LaCuO₃ (space group No. 167), Te_Cu center, substituted fraction x = 1/8; r2SCAN; a-axis lattice constant: 5.582 Å; c-axis length: 13.29 Å; average bond length at the dopant site (6 nearest neighbors): 1.905 Å; change in cell volume per atom: 4.371 %
ordered In₀.₄Al₀.₆P (space group No. 5); PBEsol; formation energy per atom: -0.43 eV/atom
CdSn5Te2S4 (space group C2/m); WC (remark: doubtful: it includes the strain energy of another functional's geometry); E_mix (ref. CdSn₅Te₆ and CdSn₅S₆, both C2/m): 36.45 meV atom⁻¹
YCo₄Al (space group No. 187), Ni_Co center (6-fold site), substituted fraction x = 1/24; r2SCAN+rVV10; N(E) within ~0.4 eV of EF: 0.777 states/eV per atom; spin polarization ratio near the Fermi energy: -50.22 %; total magnetization of the cell: 31.89 Bohr magnetons; highest spin magnetic moment among all atomic sites: 1.794 Bohr magnetons
Pb3O4 (space group Pbam), Mg substituting for Pb (site 1 of 2), 1 in 12; LAK (remark: doubtful: it includes the strain energy of another functional's geometry); energy of substitution: -0.61 eV
Ba₃YFe₂O₉ (space group No. 164), neutral Baᵢ center, supercell of 30 atoms; r2SCAN (remark: doubtful); spin polarization ratio near the Fermi energy: 42.89 %
Rh₃Pt₁₂Cu (space group No. 123), Fe_Pt center (site 3 of 5), 4.17% Fe-doped; r2SCAN (remark: doubtful: the cells may be in different spin or electronic states, so their differences needn't come from the stated change); N(E) within ~0.4 eV of EF: 1.166 states/eV per atom; spin polarization ratio near the Fermi energy: -2.14 %; total magnetization of the cell: 12.47 Bohr magnetons
ZrAg₄, (001) slab, ~14 Å slab cut parallel to the {110} planes of the cubic parent structure; MS0; N(E) within ~0.2 eV of EF: 0.427 states/eV per atom